Simulation summary

With HSE06, we obtain for tetragonal CdCu4Ge2S8Zn (P-42m, no. 111) a theoretical VBM–CBM gap of 1.6 eV.
With HSEsol, we obtain for triclinic Ag16Al8In8OSe31 (P1, no. 1) a theoretical VBM–CBM gap of 1.5 eV.
Calculations on orthorhombic BaO6PbTi2 (Amm2, no. 38) with r2SCAN yield a theoretical VBM–CBM gap of 2.3 eV.
Calculations on tetragonal Ba2HfO4 (I4/mmm, no. 139) with DD-r2SCANH with spin-orbit coupling yield a theoretical VBM–CBM gap of 5.8 eV.
With r2SCAN+rVV10, we obtain for monoclinic Ga2Sr3 (C2/c, no. 15) a theoretical VBM–CBM gap of 0.0 eV.
With r2SCAN, we obtain for hexagonal HfReSi (P-62m, no. 189) a theoretical VBM–CBM gap of 0.0 eV.
Calculations on monoclinic Al4FeY (P21/m, no. 11) with r2SCAN yield a theoretical VBM–CBM gap of 0.0 eV.
Calculations on tetragonal GeH2O4Sr (I-42d, no. 122) with HSE06 yield a theoretical VBM–CBM gap of 6.2 eV.